Formula & Space group & Case & Theory & Remark & Result \\
\hline
BiSbS$_3$ & #12 & - & r2SCAN+rVV10 & - & E$_{exf}$ 20.4 meV/Å^2; exfoliation energy per atom 62 meV atom⁻¹; exfoliation energy without layer relaxation 35.9 meV/Å^2; monolayer ionization potential 6.06 eV \\
Sr$_3$Cu$_2$O$_5$(112) surface & #71 & O-terminated, with Cu beneath, from the bulk band edges & HSE & - & CBM depth below vacuum 3.0 eV \\
In2Te3 & I41md & In vacancy, in the growth that favours it most & r2SCAN+rVV10 with HSE06 band edges & further charges may be stable & formation energy with the Fermi level at midgap 1.13 eV \\
Nb$_{15}$MoO$_{41}$(10-1) surface & #5 & O-terminated, with Nb (out of NbO$_2$), O, O (out of NbO), Nb (out of NbO), O, O (out of NbO), O, Nb (out of NbO), O, 2 O (out of NbO$_2$) and Nb beneath & r²SCAN & - & E$_{surf}$ 0.8 J/m² \\
tetragonal germanium dioxide & - & As$_{Ge}$-Ga$_{Ge}$ associate & r²SCAN & - & binding energy of the complex (energy cost of separating the pair) for As$_{Ge}$ (q = +1) + Ga$_{Ge}$ (q = -1) -> (As$_{Ge}$-Ga$_{Ge}$) (q = 0) 0.48 eV \\
half-Heusler ScAuSn & - & neutral V$_{Sn}$, in the tin-rich limit & r²SCAN & ends as Au on Sn's site beside a vacancy of Au & defect formation energy 3.1 eV \\
Hf$_3$Zr$_2$Fe$_2$(20-1) surface & #12 & Hf-terminated, with Fe beneath & r²SCAN & - & WF 3.6 eV \\
Tl2HfSe3 & P21/m & (001) surface, ending in half a plane of Tl over Se, from the bulk band edges & r2SCAN+rVV10 & - & CBM depth below vacuum 3.2 eV \\
kesterite Ag$_2$ZnSnTe$_4$ & - & Sn$_{Zn}$ & HSE & further charges may be stable & (+/2+) double donor level above the valence band 0.39 eV; (+/2+) double donor level below the conduction band 0.49 eV; (0/+) donor level above the valence band 0.60 eV; donor ionization energy (0/+) 0.28 eV \\
Cu2CdSnTe3.6S0.4 & I-42m & random alloy & HSE & - & calculated bandgap 0.7 eV \\
C & Fd-3m & Na on C's site & HSE & - & (0/+) donor level above the valence band 1.74 eV; donor ionization energy (0/+) 3.56 eV; (2−/−) double acceptor level above the valence band 4.14 eV; (2−/−) double acceptor level below the conduction band 1.16 eV; (3−/2−) triple acceptor level above the valence band 4.84 eV; (3−/2−) triple acceptor level below the conduction band 0.46 eV \\
IGZO & #10 & Si$_{Ga}$-H$_{i}$ associate, alloy with ordered site occupancy & HSE & - & binding energy of the complex (energy cost of separating the pair) for Si$_{Ga}$ (q = +1) + H$_{i}$ (q = +1) -> (Si$_{Ga}$-H$_{i}$) (q = +2) -0.14 eV \\